{"compound": "InAg₃O₂", "space_group": "Cmce, no. 64", "system": "-1% equibiaxial strain in (100)", "method": "DFT (PBEsol)", "lattice parameter along the a axis [Å]": 6.412, "cell length b [Å]": 7.687, "cell length c [Å]": 9.023, "ρ_calc [g cm⁻³]": 7.026, "mean distance to the closest neighbouring atom [Å]": 2.085, "smallest first-neighbour distance of silver [Å]": 2.041}